DFT results

Crystal; Case; Functional; Remark; Result
amorphous SiO2 surface bearing 4.1 OH groups per nm²; "reaction [C2H3O2]* + MoO2Br2 → Br* + [C2H3O2]MoO2Br at a full inhibitor layer of acetic acid (bound by AcOH + OH* → C2H3O2* + H2O; 3.4 per nm²), 1.45 nm² cell"; r²SCAN+rVV10; "an unconfirmed saddle; one patch of a glass that a learned potential made; the slab has a lower form"; "reacting Mo-O distance at the transition state 2.54 angstrom; reacting Br-Si distance at the transition state 2.91 angstrom; reacting Mo-Br distance at the transition state 2.61 angstrom; reacting O-Si distance at the transition state 2.02 angstrom"
amorphous TiO2 surface bearing 4.1 OH groups per nm²; "reaction MoCl5 → MoCl4* + Cl* at a full inhibitor layer of butylphosphonic acid (bound by BuPO3H2 + OH* → PC4H10O3* + H2O; 3.4 per nm²), 1.46 nm² cell"; r²SCAN+rVV10; "an unconfirmed saddle; one patch of a glass that a learned potential made"; "reacting Mo-O distance at the transition state 2.74 angstrom; reacting Cl-Ti distance at the transition state 3.86 angstrom; reacting Mo-Cl distance at the transition state 2.24 angstrom; reacting O-Ti distance at the transition state 2.65 angstrom"
amorphous Al2O3 with 7.2 OH per nm²; "reaction [C5H7O2]* + MoCl5 → Cl* + [C5H7O2]MoCl4* at a full inhibitor layer of acetylacetone (enol) (bound by Hacac + OH* → C5H7O2* + H2O; 3.6 per nm²), less one molecule per cell,, 1.11 nm² cell"; r²SCAN+rVV10; "an unconfirmed saddle; one patch of a glass that a learned potential made; the slab has a lower form"; "reacting Mo-O distance at the transition state 2.89 angstrom; reacting Cl-Al distance at the transition state 2.44 angstrom; reacting Mo-Cl distance at the transition state 2.39 angstrom; reacting O-Al distance at the transition state 1.94 angstrom"
amorphous Si3N4 with surface densities of 4.3 NH2 and 4.3 NH per nm²; "reaction [CH3O3S]* + MoO2Cl2 → Cl* + [CH3O3S]MoO2Cl at a full inhibitor layer of methanesulfonic acid (bound by MeSO3H + NH2* → CH3SO3* + NH3; 3.4 per nm²), less one molecule per cell,, 1.16 nm² cell"; r²SCAN+rVV10; "one patch of a glass that a learned potential made; the slab has a lower form"; "reacting Mo-O distance at the transition state 2.67 angstrom; reacting Cl-Si distance at the transition state 2.21 angstrom; reacting Mo-Cl distance at the transition state 2.59 angstrom; reacting O-Si distance at the transition state 2.16 angstrom"
bare Mo(110); "reaction MoO2(acac)2 → MoO(acac)2* + O* (MoO2(acac)2 = bis(acetylacetonato)dioxomolybdenum) at a full inhibitor layer of butanethiol (bound by BuSH → C4H9S* + ½ H2; 5.9 per nm²), less one molecule per cell,, 1.54 nm² cell"; r²SCAN+rVV10; the inhibitors move aside, over an unknown barrier; "reacting Mo-O distance at the transition state (shorter of two) 2.05 angstrom; transition-state Mo-O distance of the reacting pairs, longer of the two 2.88 angstrom"